Calculations on Ni2Cr2Ge2O9 in P-3c1 (temperature: 300) with hybrid DFT (HSE06) yield a share of the heat-carrying phonons' scattering that is by four-phonon collisions at 300 K by the Boltzmann equation in HSE06 of 2.6 % and a free path beyond which half of the heat is carried at 300 K by the Boltzmann equation in HSE06 of 108.1 nm.
Calculations on LaCu2O4 (lanthanum copper oxide) in C2/m (temperature: 300) with hybrid DFT (HSE06) yield a share of the heat-carrying phonons' scattering that is by four-phonon collisions at 300 K by the Boltzmann equation in HSE06 of 5.4 % and a free path beyond which half of the heat is carried at 300 K by the Boltzmann equation in HSE06 of 18.9 nm.
Calculations on Cu2SiO4 in I41/amd (temperature: 300) with hybrid DFT (HSE06) yield a share of the heat-carrying phonons' scattering that is by four-phonon collisions at 300 K by the Boltzmann equation in HSE06 of 6.7 % and a free path beyond which half of the heat is carried at 300 K by the Boltzmann equation in HSE06 of 38.0 nm.
Calculations on MnGe3O8 in Cmmm (temperature: 300) with hybrid DFT (HSE06) yield a share of the heat-carrying phonons' scattering that is by four-phonon collisions at 300 K by the Boltzmann equation in HSE06 of 2.6 % and a free path beyond which half of the heat is carried at 300 K by the Boltzmann equation in HSE06 of 77.9 nm.